Simulation summary

1. NiPt₃Pd₂Au₂ in Fmm2: revPBE (remark: doubtful: it includes the strain energy of another functional's geometry) energy relative to the composition-weighted average of Pt₂PdAu and Ni₂PdAu in their Pmm2 forms -11.89 meV/atom